First-principles data

Compound; Case; Method; Remark; Result
Au (001)/Mo2C (111) interface; -; r2SCAN+rVV10; -; "work of separation 3.07 J m⁻²; interfacial work of adhesion (bounded above by 2γ of the metal) 2.79 J m⁻²; θc 0 degrees; interface spacing 1.33 angstrom"
crystalline W3Pt on amorphous Al2O3 with 2 O/nm² between them; -; r²SCAN; a learned potential made the glass; "work function of the separated electrode 4.975 eV; rigid work of separation 2.660 J m⁻²"
Ti5Si3 on Si(111), with segregated Au; -; r2SCAN with HSE06 band edges; this method failed its lab check; "Schottky barrier Φn 0.39 eV; Schottky barrier Φp 0.73 eV"
NiSi0.5Ge0.5(10-1)/Si0.5Ge0.5(111) interface with interstitial F; 1.88 × 10¹⁴ atoms per square centimeter; HSE; "another sort of site lies lower; a lone dopant may differ; an idealized interface; the same calculation in r2SCAN failed its lab check"; "energy of an interstitial in bulk Si0.5Ge0.5 relative to the main interface site 1.40 eV; energy difference between the Si-substitutional interface site and the main interface site (former minus latter) -0.61 eV; relative energy of the interface interstitial (main interface site as zero) 0.00 eV; energy of an interstitial in bulk NiSi0.5Ge0.5 relative to the main interface site 2.62 eV"
InGaP (In fraction 0.875)/InAlP (In fraction 0.9375) heterostructure, (110) orientation, at the in-plane lattice constant of InP; -; HSE06 + spin-orbit coupling; -; "barrier height for electrons going from the first layer to the second layer 0.098 eV; barrier height for holes going from the first layer to the second layer 0.056 eV; computed band gap Eg of the first layer 1.314 eV; computed band gap Eg of the second layer 1.468 eV"
PtTe2/MoS2 bilayer; -; HSE06 with r2SCAN's spin-orbit shift; -; "computed band gap Eg of the bottom layer 2.074 eV; computed band gap Eg of the top layer 0.646 eV"
PtSSe/Mo0.75W0.25Se2 bilayer; -; r2SCAN+rVV10 with HSE06 band edges; this method failed a lab check: barrier for holes; barrier height for holes going from the bottom layer to the top layer 0.452 eV
CuGa2/AlGaAs2 (110) stack; -; r2SCAN with HSE06 band edges; this method failed its lab check; "Schottky barrier Φn 1.06 eV; Schottky barrier Φp 0.68 eV"